Simulation summary

hexagonal BN, complex formed by C incorporated on the N sublattice and a vacant N site, at the measured lattice, charge +1, spin 1/2, about Cs symmetry | DD-PBE0 on HSE06 geometries | total spin-up minus spin-down population of the B atoms: 0.14 electrons | total spin-up minus spin-down population of the C atoms: 0.60 electrons | total spin-up minus spin-down population of the N atoms: 0.26 electrons
HfO2(-111) (monoclinic, fluorinated, F coverage 18.3 nm⁻²), O atom (bonded to C; one of 5 alike) of intact adsorbed W(CO)6, coverage 0.76 per nm² | r2SCAN+rVV10 (remark: the surface is metastable, as it has a lower form; a bond of the surface opens) | bonded O–C distance: 1.14 Å | height above the topmost non-hydrogen atom of the adsorbate-free surface: 4.4 Å
H interstitial in amorphous In-Y-O (In:Y = 5:1) | DD-PBE0 (remark: a learned potential made the glass; not checked against measurements) | width (standard deviation) of the distribution of (+1/-1) transition levels over sites (charge -1 limited to the hydride form): 0.26 eV
otherwise H-terminated Si(110), band of the bend of GeH bonded to Ge and two Si (2 modes per cell) at the reacting site after the step SiH3CH3(g) → SiH2CH3* + H* (at two bonded surface atoms (bare Ge and bare Ge)), 1.3 nm² cell | DFT (PBEsol) (remark: not checked against measurements; the product may have lower forms) | surface-normal component of the infrared intensity per cell: 0.8 km/mol
vapor-phase conversion of ZrCl4 and BBr3 into ZrBrCl3 and BBr2Cl by exchange of ligands | r2SCAN-D4//ωB97X-D3(BJ) (remark: not checked against measurements) | ΔH_r(T = 298 K): -10.2 kJ/mol
Er-doped polar orthorhombic Hf0.5Zr0.5O2 (Pca2₁) with Er on 6.25% of cation sites and charge-compensating vacancies on 1.56% of O sites, (111) film at +2% biaxial strain, one quasi-random Hf15Zr15Er2O63 cell, uniform polarization reversal through the tetragonal structure | HSE06 on r2SCAN+rVV10 geometries (remark: not checked against measurements) | energy barrier for polarization reversal: 33.7 meV per formula unit
amorphous phase of In-Ga-Zn-O with 1:3:2 cation stoichiometry, Zn atom (neighbours O at 1.91, 1.95, 1.97 and 2.12 Å; nearest metal Zn at 2.82 Å), defect-free, quenched sample 6 | HSE06 ΔSCF on r2SCAN geometries (remark: not checked against measurements; a learned potential made the glass) | Zn 2p BE shift vs. mean Zn BE of the defect-free film: 0.21 eV
cubic Y2O3, Co incorporated on the Y sublattice, on the Y site with 6 O neighbours at a mean 2.28 Å, net spin 4 μB at charge 0 and 3 μB at charge -1 | HSE06 + one-dimensional multiphonon theory (remark: the carrier changes its orbital on the way; a real capture probably passes through an excited state; the host also self-traps holes; from an extrapolated curve; near or past the s-wave limit, so it only shows fast capture; such values missed their lab check badly, and real capture can be far faster) | direct MPE hole capture cross section at 300 K (initial charge -1): 1.2e-14 cm² | direct MPE hole capture cross section at 150 K (initial charge -1): 9.4e-15 cm² | direct MPE hole capture cross section at 450 K (initial charge -1): 2e-14 cm² | nonradiative hole capture coefficient at 300 K, direct multiphonon emission, for a centre initially in charge state -1: 8.2e-08 cm³/s | thermal activation energy of σ_p near 300 K, hole capture by the defect in charge state -1: 0.03 eV
amorphous In-Ga-Zn oxide (In:Ga:Zn = 5:1:6), O atom (bonded to 2 In and 2 Zn; 3.08 Å from the defect) at two interstitial H from a split H2 (charge 0; as one H on metal and a hydroxyl; the metals nearest to either H are Zn at 1.7 Å, Zn at 1.8 Å, In at 2.7 Å, Zn at 2.7 Å and Zn at 2.7 Å) | DFT (r2SCAN) (remark: such values missed their lab check; a learned potential made the glass) | oxygen-17 quadrupolar coupling C_Q: 3.94 MHz | quadrupolar asymmetry parameter η_Q: 0.33
α-GaN, complex formed by Cd incorporated on the Ga sublattice and Fe incorporated on the Ga sublattice, charge 0, spin 2, about C1 symmetry | DD-PBE0 on HSE06 geometries | total spin-up minus spin-down population of the Cd atoms: -0.01 electrons | total spin-up minus spin-down population of the Fe atoms: 3.66 electrons | total spin-up minus spin-down population of the Ga atoms: 0.13 electrons | total spin-up minus spin-down population of the N atoms: 0.22 electrons
amorphous In-Ga-Zn oxide (In:Ga:Zn = 10:1:1), O atom (bonded to 2 In, 1 Ga and 1 Zn; 3.59 Å from the defect) at an O vacancy (charge 0; the missing O was bonded to 2 In and 1 Ga; nearest metals Ga at 1.5 Å, In at 1.6 Å, In at 2.3 Å, In at 3.2 Å and In at 3.5 Å) | DFT (r2SCAN) (remark: such values missed their lab check; a learned potential made the glass) | oxygen-17 quadrupolar coupling C_Q: 3.54 MHz | quadrupolar asymmetry parameter η_Q: 0.56
the first transition state in the aqueous cleavage of the Si-N bond of SiF3-N(SiH3)2 (a cluster model of silicon nitride) by H3PO4, no further explicit waters, etchant at 1 mol/L, associative path; at this point: Si-O forms | ωB97M-V/SMD//B3LYP-D4 | Wiberg bond index (WBI) for the Si-N bond to the departing group: 0.80 | IAO atomic charge at the Si centre: 2.01 e | IAO charge on the leaving N: -1.35 e | forming-bond Si–O Wiberg index: 0.19